Calculated properties

13.1 O atoms nm⁻² on initially bare Si₀.₅Ge₀.₅(100) with p(2×2) buckled dimers, lateral cell area of 1.23 nm² / r2SCAN+rVV10 (remark: a rebuilt layer, which a real surface needn't reach; one random arrangement of the alloy) / mean Bader charge before the modification (surface Ge bonded to 1 O of the added atoms) -0.13 e / mean Bader charge after the modification (surface Ge bonded to 1 O of the added atoms) 0.65 e / mean length of the intact back bonds to Ge before the modification (surface Ge bonded to 1 O of the added atoms) 2.491 Å / mean length of the intact back bonds to Ge after the modification (surface Ge bonded to 1 O of the added atoms) 2.519 Å
Si2Cl6 adsorbed on Si-terminated Mo3Si(110) precovered with 14.8 F per nm², 1.35 nm² cell / rev-vdW-DF2 (remark: this method missed its lab check on clean surfaces; the surface itself rearranges; the layer rearranges into a lower form than its reference; may include a further rebuilding of the surface) / adsorption energy (negative if bound) -0.40 eV